Calculated properties

| crystal | symmetry | system | functional | remark | result |
|---|---|---|---|---|---|
| ZrNbW4 | F-43m | Ta substituting for Zr, 1 in 4 | PBEsol | - | average DOS within approximately ±0.4 eV of the Fermi level 0.727 states/eV per atom |
| Pt1 Rh2 S4 | I41/amd, #141 | neutral interstitial Xe atom (Xe_i), 28-atom cell, from the pure elements | OFR2 | doubtful: it includes the strain energy of another functional's geometry | defect formation energy 6.88 eV |
| BaAgSbSe3 | P21/m | (010) surface, 8.5 Å film | HSE06 | doubtful: it includes the strain energy of another functional's geometry | surface energy σ 0.33 J/m² |
| B1 Ga2 Mg3 Ru3 | P-62m, #189 | neutral antisite B on the Ru sublattice (B_Ru), 27-atom cell, from the pure elements | r²SCAN+SOC | - | defect formation energy 1.26 eV |
| MgPd14Sb | P4/mmm | In substituting for Pd (site 1 of 5), 1 in 28 | HSE06 | doubtful | ΔE_sub -2.34 eV |
| magnesium iodide | P3m1, #156 | free-standing 2D crystal, 2 layers | HSE06+D3 | - | ionization potential 7.07 eV |
| Al1 Sb3 Zr5 | P63/mcm, #193 | - | r2SCAN | - | average DOS within approximately ±0.4 eV of the Fermi level 0.438 states/eV per atom |
| CrB-type tantalum monoboride | - | - | r²SCAN-L | doubtful | avg. Fermi velocity vF 6.029 10⁵ m/s |